Computed values

O_i defect in amorphous Ga-Zn oxide, cation ratio Ga:Zn = 2:1, at a site where it rests at charge 0 as a peroxide ion, with O bonded to Ga at 1.90 Å, and O bonded to Zn at 2.05 Å, Zn at 2.08 Å, Ga at 2.19 Å, Fermi level at the conduction band minimum, against ½O2 by DD-PBE0 (remark: a learned potential made the glass; not checked against measurements, and a related check on crystals missed; one site in one model; includes a lasting rearrangement of the glass) => formation energy of the defect in the -2 charge state -2.83 eV
missing N atom near the interface of a HfO2 film on GaN(0001), 3.5 Å into the GaN from interface 2, the N face, (000-1), of GaN against HfO2, at a site bonded to 4 Ga, Fermi level at the VBM of GaN, against N2 molecules by HISS (remark: one site in one model; not checked against measurements) => formation energy, charge state +3 -1.80 eV, formation energy, charge state +2 -0.52 eV, formation energy, charge state +1 0.64 eV, formation energy, charge state 0 4.50 eV, formation energy, charge state -1 8.05 eV
near-interface V_Ga at Al2SiO5/GaN(0001), 0.8 Å into the GaN from interface 1, the Ga face, (0001), of GaN against Al2SiO5, at a site bonded to 3 N + 1 O, Fermi level at the VBM of GaN, against α-Ga by HSE06 hybrid DFT (remark: one site in one model; a hybrid's energy for a metal is a doubtful reference; not checked against measurements) => formation energy, charge state +1 6.09 eV, formation energy, charge state -1 8.81 eV, formation energy, charge state -2 10.68 eV, formation energy, charge state -3 13.26 eV
an O vacancy near the interface of amorphous Y2O3 on amorphous SiO2, 4.3 Å into the amorphous Y2O3 from interface 1, at a site bonded to 3 Y, Fermi level at the VBM of amorphous Y2O3, against O2 molecules by HISS (remark: one site in one model; a lower structure may be missing; not checked against measurements) => formation energy, charge state +2 -2.49 eV
atomic Ir adsorbed on Al/Ir-terminated IrAl(110) precovered with 15.6 Al per nm², 1.02 nm² of surface per periodic cell by RPBE//rev-vdW-DF2 (remark: the same calculation in rev-vdW-DF2 missed its lab check on clean surfaces) => E_f vs. bulk Ir -0.13 eV, E_ads − E_ads(clean surface), positive if weaker -1.66 eV
CH2OH adsorbed on a (111) iridium surface already carrying 1.9 acetylacetonate groups per square nanometer, 1.61 nm² cell, acac: acetylacetonate by RPBE//rev-vdW-DF2 (remark: the same calculation in rev-vdW-DF2 missed its lab check on clean surfaces) => energy of formation from CH4(g), H2O(g) and H2(g) 1.64 eV
missing Al atom near the interface of an Al2O3 film on Al0.25Ga0.75N(0001), 6.0 Å into the Al0.25Ga0.75N from interface 1, the Ga face, (0001), of Al0.25Ga0.75N against Al2O3, at a site bonded to 4 N, Fermi level at the VBM of Al0.25Ga0.75N, against fcc Al by r2SCAN meta-GGA (remark: one site in one model; a broken-symmetry spin state; not checked against measurements) => formation energy, charge state +1 9.18 eV
AlF2* on Rh(100) by optB88-vdW//rev-vdW-DF2 (remark: the same calculation in rev-vdW-DF2 missed its lab check) => reaction energy of formation from solid aluminum, gaseous HF and gaseous H2 -4.44 eV